Computed values

At the r2SCAN level, HT-TiPtGe [Pnma] shows a θD^el of 357.6 K.
According to GFN1-xTB (tight binding), Sn3Ge2Si [Imm2] has a θD^el of 240.4 K.
At the PBEsol level, ZrNbP2 [R3m] shows a θD^el of 472.6 K.
At the PBEsol level, Sc4P3N [Pm-3m] shows a θD^el of 602.0 K.